{"formula": "monoclinic hafnium(IV) oxide", "case": "Ta_Hf, spin magnetic moments of 1 and 2 μB in charge states 0 and -1, respectively", "xc": "r2SCAN + one-dimensional multiphonon theory with HSE06 coupling", "remark": "such values missed their lab check badly, and real capture can be far faster", "direct multiphonon electron capture cross-section at room temperature, charge state 0 [cm²]": 6.4e-16}